Computed values

LAK + Landauer transport gives tungsten at the (110) twist boundary (Σ3) of bcc molybdenum (sitting substitutionally on Mo positions, solute excess counted as 4.75 solute atoms per nm²) (remark: the same calculation in r2SCAN missed its lab check on pure metals' clean boundaries; the solute hardly binds there; the solute's site lies off the boundary plane; may not be converged) a solute contribution to the specific grain boundary resistance of 0.023 fΩ m², a Sharvin-corrected specific resistance of 0.815 fΩ m², an electron reflection coefficient R (mean) of 47.6 % and a Landauer–Büttiker conductance per unit area of 0.5837 ×10¹⁵ S/m².
LAK + Landauer transport gives Ag at the Σ19 (331)[1-10] symmetric tilt grain boundary in fcc Cu (sitting substitutionally on Cu positions, solute excess counted as 0.9 solute atoms per nm²) (remark: the same calculation in r2SCAN missed its lab check on pure metals' clean boundaries; may not be converged) a solute contribution to the specific grain boundary resistance of 0.016 fΩ m², a Sharvin-corrected specific resistance of 0.280 fΩ m², an electron reflection coefficient R (mean) of 24.4 % and a Landauer–Büttiker conductance per unit area of 0.8721 ×10¹⁵ S/m².